When a Si dangling bond back-bonded to three O atoms near the interface of SiO2 on Si0.5Ge0.5(001) strained to Si (3.6 Å into the amorphous SiO2 from interface 2, total charge 0, reaction: Si• + HF → Si-F + H) is calculated with RPBE (remark: one path at one site in one model; the released atom ends up bonded, not free; not checked against measurements), the energy of the initial state relative to the neutral dangling bond alone and HF in the gas is -0.05 eV and the reaction energy from separated reactants to separated products is -0.68 eV.
When a Si dangling bond (backed by three O) near the interface of SiO2 on Si(001) (model 2) (2.6 Å into the amorphous SiO2 from interface 1, total charge 0, reaction: Si• + HF → Si-F + H) is calculated with LC-ωPBE (remark: one path at one site in one model; the released atom ends up bonded, not free; may include a change elsewhere in the stack; the reactants have a lower arrangement; not checked against measurements), the energy of the initial state relative to the neutral dangling bond alone and HF in the gas is 0.47 eV.